Computed values

Q: What does transition-state theory on r²SCAN+rVV10 give for the reaction O-H* + Ru(acac)3 → O-Ru(acac)2* + Hacac (Ru(acac)3 = tris(acetylacetonato)ruthenium) at a full inhibitor layer of acetic acid (bound by AcOH + OH* → C2H3O2* + H2O; 0.7 per nm²) on methyl-functionalized amorphous SiO2 (model of SiOCH) with 2.8 Si-CH3/nm² and 1.4 OH/nm² (1.45 nm² cell, gas at 10 Pa) (remark: not checked against measurements; one patch of a glass that a learned potential made; the slab may have a lower form; with estimated vibrations)?
A: The log10 of the product desorption prefactor in s⁻¹ (250 °C) is 19.3 and the log10 k in s⁻¹ for the product desorption step at 250 °C is 7.5.